Simulation summary

At the r²SCAN+U level, B4 Ce1 Ga3 O12 [R32] shows a ΔH<sub>f</sub> of -2.68 eV per atom. At the r²SCAN+rVV10 level, Ni1 Te3 Y4 [Cmmm] shows a ΔH<sub>f</sub> of -1.25 eV per atom. According to r²SCAN+rVV10, GaSi2HS [R3m] has a ΔH<sub>f</sub> of -0.26 eV per atom. At the r²SCAN level, Ca1 Cu1 Ga2 Pt1 [I-4m2] shows a ΔH<sub>f</sub> of -0.61 eV per atom.